Simulation summary

compound, system, functional, remark, infrared band strength per cell for out-of-plane polarisation [km/mol]
amorphous SiO2 surface with 4.1 OH groups per nm², "band of the O-H stretch of OH bonded to Si (2 modes per cell) at the reacting site before the step O-H* + HfCl4 → O-HfCl3* + HCl, 1.5 nm² surface cell", r2SCAN+rVV10, "not checked against measurements; one small patch, and a learned potential made the glass", 110
clean silicon (100) surface with p(2×2) dimer buckling, "band of the symmetric C-H stretch of CH3 bonded to Si (3 modes per cell) at the reacting site after the step SiMe3Cl → SiMe3* + Cl*, 1.2 nm² surface cell", DFT (PBEsol), not checked against measurements; the product may have lower forms, 1.0